At the PET-OMat-S (machine-learned potential) level, ordered Ru3Ge0.5Si0.5 (P4/mmm) shows a lowest optical phonon frequency at Γ (imaginary shown as negative) of -73.04 cm⁻¹.